Crystal; Space group; System; Functional; Remark; Result
Ge2Si13Sn; #111; In at the Ge position (site 1 of 2), sublattice concentration 1/4; DD-PBE0; doubtful; "total spin moment per cell 0.500 Bohr magnetons; largest local spin magnetic moment μ_spin 0.044 Bohr magnetons"
ScZr5N6; C2/m; (010) surface, 14.5 Å film; v2-sregTM; doubtful; electronic DOS in a window of about ±0.2 eV centered on the Fermi energy 0.366 states/eV per atom